compound, space group, method, result
Zn4Se3Te, I-42m, DFT (r2SCAN), a-axis length 5.781 Å; c 11.54 Å; density ρ 5.389 g/cc; average nearest-neighbor distance ⟨d_NN⟩ 2.480 Å; average bond length from Se to its 4 closest atoms 2.468 Å
HgLi4P2, R-3m, hybrid DFT (HSE06), calculated direct band gap 2.164 eV
AgMgP, P4/nmm, DFT (PBEsol), Hill-averaged shear modulus G_H 36.15 GPa; VRH-averaged elastic modulus E 95.37 GPa; elastic constant C11 138.4 GPa; elastic constant C12 45.14 GPa; elastic constant C13 71.65 GPa; elastic constant C33 141.6 GPa
Ge3Pb2, C2/m, DFT (PBEsol), average volume per atom 29.5 Å³/atom